tetragonal WO₃ [P4/ncc, No. 130], Ir_W center, 1 in every 8 substituted by AM05 (remark: doubtful: it includes the strain energy of another functional's geometry) → energy of substitution 7.22 eV
Zn₃Sr [C2/m, No. 12], Li_Zn center (site 3 of 3), 1 in every 27 substituted by GAM (remark: doubtful: it includes the strain energy of another functional's geometry) → energy of substitution 0.19 eV
Co₇Rh [P-6m2, No. 187], Ir_Co center (site 1 of 3), 1 in every 21 substituted by DFT (PBEsol) → energy of substitution 0.07 eV
TaCs₂BrI₅ [I4mm, No. 107], Se_Br center, 1 in every 4 substituted by r2SCAN meta-GGA → energy of substitution 0.18 eV
Ti₅Ge₃ [P6₃/mcm, No. 193], Ru_Ge center, 1 in every 12 substituted by r2SCAN meta-GGA → energy of substitution 1.53 eV
Hg₂MgSTe₂ [Cm, No. 8], Se_Te center (next to 3 Hg and 1 Mg), 1 in every 12 substituted by SG4 (remark: doubtful: it includes the strain energy of another functional's geometry) → energy of substitution -0.28 eV
beta-GaAgO₂, Al_Ga center, 1 in every 8 substituted by r2SCAN meta-GGA (remark: doubtful) → energy of substitution -3.03 eV
Co₄N [Pm-3m, No. 221], Se_N center, 1 in every 8 substituted by r2SCAN meta-GGA (remark: doubtful: it includes the strain energy of another functional's geometry) → energy of substitution 4.13 eV
α-Pt₂Si, Mn_Pt center, 1 in every 16 substituted by r2SCAN meta-GGA → energy of substitution 1.26 eV
PdBaP [P2₁3, No. 198], S_P center, 1 in every 16 substituted by vdW-DF-C09 (remark: doubtful: it includes the strain energy of another functional's geometry) → energy of substitution -1.01 eV
CuLuO₂ [P6₃/mmc, No. 194], Hf_Lu center, 1 in every 8 substituted by MS-PBEl (remark: doubtful: it includes the strain energy of another functional's geometry) → energy of substitution 1.74 eV
B2 IrAl [Pm-3m], W substituting for Ir, 1 in 16 by optB88-vdW (remark: doubtful: it includes the strain energy of another functional's geometry) → energy of substitution 2.42 eV
RhSn2 [I4/mcm], Ir substituting for Rh, 1 in 8 by DFT (PBEsol) → energy of substitution 0.56 eV
9R-BaRuO3 [R-3m], Mg substituting for Ru (site 2 of 2), 1 in 6 by DFT (PBEsol) → energy of substitution -2.97 eV
Cu3Au-type Cu₃Pt, Zr_Pt center, 1 in every 8 substituted by r²SCAN+SOC (remark: doubtful: it includes the strain energy of another functional's geometry) → energy of substitution 0.63 eV
SnS [P2₁/m, No. 11], Te_S center, 1 in every 16 substituted by r²SCAN+rVV10 → energy of substitution 0.88 eV